Task: estimate the HSE06 result for tetragonal SrBeS2 [I-42d].
Answer: formation energy -1.60 eV/atom

Q: What does a learned potential, on slabs that it relaxed and DFT didn't give for In2(CN2)3 [R-3c]?
A: The mean surface energy of the equilibrium shape, from slabs that a learned potential relaxed and DFT didn't is 0.59 J/m², the share of the equilibrium shape on its main form of face, from slabs that a learned potential relaxed and DFT didn't is 82 %, the flatness of the equilibrium shape, from slabs that a learned potential relaxed and DFT didn't is 1, the elongation of the equilibrium shape, from slabs that a learned potential relaxed and DFT didn't is 1.97 and the sphericity of the equilibrium shape, from slabs that a learned potential relaxed and DFT didn't is 0.796.